First-principles data

HSE12 predicts that triclinic AuPSeS (P1) (remark: doubtful: it includes the strain energy of another functional's geometry) has an enthalpy of mixing ΔH_mix from the Cm end members AuPS2 and AuPSe2 of 3.386 meV/atom.